Computed values

Task: estimate the mBJ result for inverse spinel NiFe2O4 (Imma).
Answer: calculated E_g^dir − E_g (mBJ) 0.34 eV